Calculations on δ-titanium hydride with DFT-r2SCAN yield a density of states within about 0.4 eV of the Fermi level of 0.449 states/eV per atom.
Calculations on the K_La defect in trigonal Mg2LaAs2 (P-3m1) (1 of 9 replaced) with DFT-HSE06 yield a density of states within about 0.4 eV of the Fermi level of 0.251 states/eV per atom.